crystal; symmetry; case; functional; remark; result
A-lanthana; -; Va_La–Hf_La complex, charge +1, spin 1/2, about C1 symmetry, nucleus: Hf with 6 O at 2.09 to 2.17 Å, part of the defect, 3.99 Å from the atom with the most spin; HSE; a lower, rearranged state exists; net spin on the atom (in its Voronoi cell) 0.000 electrons
cubic OsAl; Pm-3m; freestanding 1.05-nm-thick (100)-oriented thin film, 7 atomic layers, both faces Al-terminated, 300 K, current along [011]; PBEsol on rescaled r2SCAN geometries; not checked against measurements; "ballistic conductance per width (Fermi level shifted by -0.2 eV) 13.2 G₀/nm; ballistic conductance per width (Fermi level shifted by -0.1 eV) 13.1 G₀/nm; ballistic conductance per width (Fermi level shifted by +0.1 eV) 10.6 G₀/nm; ballistic conductance per width (Fermi level shifted by +0.2 eV) 8.25 G₀/nm"
N_O point defect close to the interface of amorphous SiO2 on amorphous InGaZnO4; -; 1.3 Å into the amorphous InGaZnO4 from interface 1; r²SCAN; "one site in one model; one charge is only metastable; the glass itself may hold the carrier; includes a wider rearrangement of the stack; a lower state of another sort isn't counted; an unsure charge correction; its depth differs with its charge; the same calculation in HSE06 missed its lab check"; transition level above valence band of amorphous InGaZnO4 (+7/+5) -0.38 eV
reaction Al(EtCp)* → Al* + (EtCp)* on Al/Ru-terminated RuAl(110); -; -; rev-vdW-DF2; this method puts whole depositions too far uphill; reaction energy (each species adsorbed separately) -0.32 eV
antimony interstitial in amorphous Ru72B28; -; relaxed from the largest voids, mean over sites; PBEsol on r2SCAN geometries; "not checked against measurements; a learned potential made the glass; other atoms move most in some hops"; solution energy at the easiest hop's saddle (against bulk Sb) 3.06 eV
amorphous In-Ga-Zn oxide (In:Ga:Zn = 1:3:6); -; O atom (neighbours Ga at 1.81 Å (which has 4 O), Zn at 1.92 Å (4 O), Zn at 1.97 Å (4 O)), defect-free, quenched sample 8, 1 eV broadening, energy scale calibrated to ZnO's measured peak; LAK with a full core hole on r2SCAN geometries; "such values missed their lab check; a learned potential made the glass"; "onset of the O K-edge absorption (where the cross-section reaches 0.25 Mb) 532.33 eV; centroid of the O K-edge absorption (over 528 to 548 eV) 538.61 eV; peak energy of the O K-edge absorption (1st of 4 peaks) 534.5 eV; peak energy of the O K-edge absorption (2nd of 4 peaks) 536.2 eV; peak energy of the O K-edge absorption (3rd of 4 peaks) 541.3 eV; peak energy of the O K-edge absorption (4th of 4 peaks) 546.6 eV"
two-dimensional SiS monolayer with the SnS-type lattice; -; in a form with the polar displacement along the diagonal, on its own relaxed lattice; GGA-PBEsol; "not checked against measurements; the gap closes away from the polar form, so it's sensitive to the k-mesh; the gap closes, so it's sensitive to the k-mesh"; energy relative to the polar form 140.08 meV per 4-atom cell
hydroxylated HfO2(001) of the monoclinic phase, with 7.6 bridging OH groups per nm²; -; "reaction O-H* + O-Ta(NtBu)(NEt2)2* → (O)2Ta(NtBu)(NEt2)* + HNEt2 (later ligand exchange; following O-H* + Ta(NtBu)(NEt2)3 → O-Ta(NtBu)(NEt2)2* + HNEt2; the grafted Ta is bonded to two O and one OH of the surface), 1.06 nm² cell"; r2SCAN+rVV10; -; "computed gap of the thin slab with its surface states (before the step) 3.40 eV; computed gap of the thin slab with its surface states (at the transition state) 3.19 eV; computed gap of the thin slab with its surface states (after the step, with any gaseous product gone) 3.05 eV"